| crystal | space group | theory | remark | result |
|---|---|---|---|---|
| Mg2HfTiN4 | P2/m, monoclinic | HSE06 with spin–orbit coupling | - | ratio of electrical conductivity to relaxation time at 900 K without doping 0.00060 ×10¹⁸ per Ω m s |
| NaAlGe | P4/nmm | HSE06 with spin–orbit coupling | - | ratio of electrical conductivity to relaxation time at 300 K without doping 38 ×10¹⁸ per Ω m s; ratio of electrical conductivity to relaxation time at 600 K without doping 44 ×10¹⁸ per Ω m s; ratio of electrical conductivity to relaxation time at 900 K without doping 49 ×10¹⁸ per Ω m s |
| AgScSeS | R3m, rhombohedral | r²SCAN with spin–orbit coupling | - | ratio of electrical conductivity to relaxation time at 900 K without doping 0.0048 ×10¹⁸ per Ω m s |
| costibite CoSbS | Pmn21, orthorhombic | r²SCAN with spin–orbit coupling | The undoped crystal's own electrons and holes change the coefficient by 10 μV/K or more up to 10²⁰ per cm³ at 300 K, up to 10²⁰ at 600 K and up to 10²⁰ at 900 K, and the second set's often at heavier doping and lower temperature too. Those values, of which some even have their sign reversed, hang on the overlap, and on giving electrons and holes the same relaxation time. r2SCAN can close a real gap. HSE06 gives these bands a gap of 0.58 eV | intrinsic c-axis conductivity normalised by the relaxation time τ at 300 K 2.9 ×10¹⁸ per Ω m s; intrinsic c-axis conductivity normalised by the relaxation time τ at 600 K 6.4 ×10¹⁸ per Ω m s; intrinsic c-axis conductivity normalised by the relaxation time τ at 900 K 11 ×10¹⁸ per Ω m s |